Simulation summary

Crystal	Space group	Method	Heat of formation [eV atom⁻¹]
HfCo7	P-6m2	DFT-r2SCAN	0.06